At the rev-vdW-DF2 level, solid Re(Et)O3 (4 formula units per primitive cell of the P21/c molecular crystal) shows an average Re–O bond length of 1.730 angstrom, an average Re–C bond length of 2.069 angstrom, a min. intermol. O-H dist. of 2.49 angstrom, a min. intermol. O-C dist. of 3.32 angstrom, a closest approach of hydrogen atoms in different molecules of 2.49 angstrom and a closest approach of rhenium atoms in different molecules of 4.36 angstrom.